Simulation summary

| compound | symmetry | case | theory | remark | result |
|---|---|---|---|---|---|
| amorphous In-Zn oxide (In:Zn = 2:1) | - | 24 Zn atoms, defect-free, quenched sample 4 | r²SCAN | not checked against measurements; a learned potential made the glass | mean initial-state 1s binding energy of the 16 Zn atoms bound to 4 O minus that of all Zn atoms -0.02 eV; mean initial-state 1s binding energy of the 8 Zn atoms bound to 5 O minus that of all Zn atoms 0.04 eV |
| amorphous La2Si2O7 | - | one N2 molecule, at one cell's lowest site, centred 2.59 Å from the nearest atom of the undisturbed glass, closest contact N to O 2.62 Å | rev-vdW-DF2 on r2SCAN+rVV10 geometries | not checked against measurements; a learned potential made the glass; a lower site may be missing | incorporation energy E_inc (free-gas reference, negative means bound) 0.21 eV |
| an O vacancy near the interface of amorphous La2O3 on amorphous HfO2 | - | 3.2 Å into the amorphous HfO2 from interface 1, at a site bonded to 4 Hf | HSE06 | one site in one model; shallow levels aren't counted; the defect moves or rebonds away from this site; a lower structure may be missing | most stable defect charge state with the Fermi energy at the amorphous La2O3 valence-band edge 2 e; q(EF = E_CBM), a-La2O3 0.00 e |
| Ti(CH3CH(CH3)O)4* → Ti(CH3CH(CH3)O)3* + CH3CH(CH3)O* over Si-terminated C54 TiSi2(111) at 4.4 preadsorbed I per nm² | - | cell cross-section 1.82 nm^2 | r2SCAN+rVV10//rev-vdW-DF2 | the same calculation in rev-vdW-DF2 missed its lab check on clean surfaces' barriers; the surface itself rearranges; the layer rearranges into a higher form than its reference, and a lower one may exist; any barrier to entering the layer is left out; only an estimate, as no saddle converged | apparent activation barrier, referenced to the gas-phase reactant 0.06 eV |
| amorphous phase of In-Ga-Zn-O with 2:1:3 cation stoichiometry | - | Zn atom (bonded to 4 O; 2.14 Å from the defect) at an O vacancy holding one H (charge +1; as H on metal; the missing O was bonded to 1 Ga and 2 Zn; nearest metals Ga at 1.8 Å, Zn at 1.9 Å, Zn at 2.1 Å, Zn at 2.9 Å and Ga at 3.3 Å) | r²SCAN | not checked against measurements; a learned potential made the glass; without the cell's charged background, about 0.2 eV higher per unit of positive charge; with the core hole its sign may differ | ΔEB(Zn 1s, initial state) with respect to the pristine-film Zn average 0.33 eV; initial-state zinc 1s core-electron binding energy minus that of the same atom without the defect 0.53 eV |
| missing oxygen atom in amorphous Ga-Sn oxide with an Ga-to-Sn atomic ratio of 1:1 | - | mean over sites, EF = E_CBM, vs. ½O2 | HISS | a learned potential made the glass; not checked against measurements | formation energy of the defect in the +2 charge state 4.05 eV |
| 4H-SiC | P63mc | N on C's site next to Sc on Si's site, 4H polytype, charge 0, on the C site with 4 Si at 1.88 to 1.90 Å and the Si site with 4 C at 1.88 to 1.89 Å, atom: C with 3 Si at 1.83 Å and 1 Sc at 2.10 Å, 2.1 Å from the defect | PBEsol ΔSCF on r2SCAN geometries | such values missed their lab check | C 1s core-level shift relative to the same site in the perfect crystal -0.93 eV; C 1s core-level binding energy shift relative to the average over C sites in the perfect crystal -0.95 eV |
| the aqueous oxidation of the Si-H bond of SiH(SiH3)2-H (a cluster model of silicon) by H2O2 | - | no further explicit waters, etchant at 1 mol/L, one-step oxidation | ωB97M-V/SMD//B3LYP-D4 | this method missed its lab check; the change with temperature is unreliable | largest free energy barrier at 80 °C measured from the reactants or any preceding minimum 176.0 kJ/mol; log10 of the Eyring rate constant per bond (s⁻¹) at 80 °C and 1 M etchant -13.2 |
| amorphous InGaZnO4 generated with a cooling rate of 3 K/ps | - | Zn atom (bonded to 4 O; 2.27 Å from the defect) at an O vacancy (charge +2; the missing O was bonded to 2 In, 1 Ga and 1 Zn; nearest metals Zn at 2.3 Å, Ga at 2.3 Å, In at 2.4 Å, In at 2.4 Å and Zn at 3.7 Å) | r²SCAN | not checked against measurements; a learned potential made the glass; without the cell's charged background, about 0.2 eV higher per unit of positive charge; with the core hole its sign may differ | ΔEB(Zn 1s, initial state) with respect to the pristine-film Zn average 0.25 eV; initial-state zinc 1s core-electron binding energy minus that of the same atom without the defect 0.00 eV |
| B absorbed interstitially beneath the Ni-terminated (100) surface of δ-phase Ni2Si | - | b < a < c setting, B coverage 1.9 nm⁻², lowest-energy site ≤ 2.15 Å deep | RPBE on rescaled rev-vdW-DF2 geometries | the same calculation in rev-vdW-DF2 missed its lab check on pure metals; the clean slab may be magnetic | absorption energy of B relative to BH3(g) − 3/2 H2(g) (negative = exothermic) -0.70 eV |
| diamond-cubic Ge | Fd-3m | Si_Ge-Li_i, expt. lattice, q = +1, C2v | HSE06 | - | average distance between the defect Li and its 4 neighbouring Ge atoms in a supercell of 64 lattice sites sampled at a single k-point 2.526 Å; average distance between the defect Si and its 4 neighbouring Ge atoms in a supercell of 64 lattice sites sampled at a single k-point 2.426 Å |
| amorphous indium-gallium oxide (2:1 In:Ga) | - | In atom (bonded to 6 O; 3.73 Å from the defect) at an O vacancy (charge +2; the missing O was bonded to 3 In; nearest metals In at 1.8 Å, In at 2.1 Å, In at 2.5 Å, In at 3.3 Å and Ga at 3.3 Å) | r²SCAN | not checked against measurements; a learned potential made the glass; includes a lasting rearrangement of the glass; without the cell's charged background, about 0.2 eV higher per unit of positive charge; with the core hole its sign may differ | ΔEB(In 1s, initial state) with respect to the pristine-film In average 0.53 eV; initial-state indium 1s core-electron binding energy minus that of the same atom without the defect 0.55 eV |